According to MEAM (force field), a (010) slab of Cr-Co compound CrCo5 [Amm2] (film 4.9 angstroms in thickness) has a surface energy of 1.98 J/m2.